First-principles data

Task: estimate the r2SCAN+rVV10 with independent particles and HSE06's gap, where absorption reaches 1 per μm result for HfSnSeS2 (Pnma) (gap: HSE06, wavelength: 589, thickness: 500).
Answer: photon energy at α = 1 × 10⁴ cm⁻¹ 2.04 eV

Q: What does r2SCAN with independent particles and G0W0's gap, where absorption reaches 1 per μm give for Ba5Ta4O15 (P-3m1) (gap: G0W0, wavelength: 589, thickness: 500) (remark: 0.42 eV above the gap)?
A: The photon energy at α = 1 × 10⁴ cm⁻¹ is 5.51 eV.

Task: estimate the r2SCAN with independent particles and HSE06's gap, where absorption reaches 1 per μm result for BaB2O3F2 (P31m) (gap: HSE06, wavelength: 589, thickness: 500) (remark: by direct transitions alone, 0.24 eV above the indirect gap).
Answer: photon energy at α = 1 × 10⁴ cm⁻¹ 9.19 eV

Q: What does r2SCAN with independent particles and HSE06's gap, where absorption reaches 1 per μm give for Tl2KBSe3 (P21/m, No. 11) (gap: HSE06, wavelength: 589, thickness: 500) (remark: 0.35 eV above the gap)?
A: The photon energy at α = 1 × 10⁴ cm⁻¹ is 2.15 eV.